[PBEsol] bcc elemental tantalum, diffusion of Ta-site vanadium via Ta vacancies, path: the lowest for long-range travel (remark: a rival form or path lies close; this method missed its lab check): migration volume (positive if pressure raises the barrier) = 1.7 Å3, biaxial strain sensitivity of the activation energy for migration, (110) plane, tension positive, signed minimum over orientations = -35 meV/%, dE_m/dε for in-plane biaxial strain, (110) plane (ε > 0 in tension, max. over orientations) = -7 meV/%, dE_m/dε (uniaxial stress ∥ [100], tensile ε > 0) = -6 meV/%